| Compound | Symmetry | Case | Theory | Result |
|---|---|---|---|---|
| GaIrRuZn | F-43m | (110)-plane biaxial strain: +1% | r2SCAN meta-GGA | density 12.96 g/cm^3; mean NN distance 2.596 Å; min. Ga–1NN distance 2.594 Å; maximum distance from Ga to its first-shell neighbors 2.631 Å; out-of-plane strain ε⊥ for the (110) orientation -0.833 % |
| Ca4Mn3Zn | Pmm2 | - | r2SCAN meta-GGA | density 2.926 g/cm^3; mean NN distance 2.951 Å; unit-cell parameter a 4.073 Å; cell length b 4.601 Å; lattice constant c 11.83 Å; Mn-site bond length averaged over the 2 nearest neighbours 2.727 Å |
| As3Ga7N3Sb | Imm2 | - | r2SCAN meta-GGA | density 5.795 g/cm^3; mean NN distance 2.218 Å; unit-cell parameter a 3.678 Å; cell length b 3.729 Å; lattice constant c 36.63 Å; mean radius of the first coordination shell around the gallium site 2.199 Å |
| Ag7Ni2Sn3 | P3m1 | - | DFT (PBEsol) | density 9.624 g/cm^3; mean NN distance 2.755 Å; unit-cell parameter a 3.016 Å; lattice constant c 26.91 Å; mean radius of the first coordination shell around the nickel site 2.749 Å |